Simulation summary

amorphous indium zinc oxide with an atomic In:Zn ratio of 5:1, 17 O atoms (those within 4 Å of the defect) at an O vacancy holding two H (charge 0; as two H on metals; the missing O was bonded to 4 In and 1 Zn; nearest metals Zn at 1.7 Å, In at 2.4 Å, In at 2.6 Å, In at 2.7 Å and In at 2.7 Å) by r2SCAN (remark: not checked against measurements; a learned potential made the glass) → average initial-state O 1s BE shift vs. the same atoms in the defect-free cell 0.08 eV
a-InGaZnO4, 13 O atoms (those within 4 Å of the defect) at an O vacancy holding one H (charge -1; as H on metal; the missing O was bonded to 1 Ga and 2 Zn; nearest metals Zn at 1.9 Å, Ga at 2.0 Å, Zn at 2.1 Å, Ga at 2.6 Å and Zn at 2.9 Å) by r2SCAN (remark: not checked against measurements; a learned potential made the glass; metals trap two of the electrons, and in HSE06 such forms are almost never as stable as charge +1; includes a lasting rearrangement of the glass; without the cell's charged background, about 0.2 eV higher per unit of positive charge) → average initial-state O 1s BE shift vs. the same atoms in the defect-free cell 0.03 eV
(0001) GaN capped with Al2SiO5, model's 2 O atoms bonded to one Ga and one Si in the amorphous Al2SiO5 in a stack by PBEsol on HSE06 geometries (remark: atoms' shifts narrowly missed their lab check; one small model of the interface) → mean initial-state ΔBE(O 1s) relative to the a-Al2SiO5 interior average -0.83 eV, minimum O 1s binding energy shift without final-state screening, measured from the average line inside the amorphous Al2SiO5 -1.05 eV, maximum O 1s binding-energy shift in the initial-state approximation, referenced to the mean in the amorphous Al2SiO5 interior -0.61 eV
amorphous In-Ga oxide (In:Ga = 1:1), 12 O atoms (those within 4 Å of the defect) at an O vacancy holding one H (charge +1; as H on metal; the missing O was bonded to 2 In and 1 Ga; nearest metals Ga at 1.7 Å, In at 2.1 Å, In at 2.8 Å, Ga at 3.1 Å and Ga at 3.2 Å) by r2SCAN (remark: not checked against measurements; a learned potential made the glass; without the cell's charged background, about 0.2 eV higher per unit of positive charge) → average initial-state O 1s BE shift vs. the same atoms in the defect-free cell 0.11 eV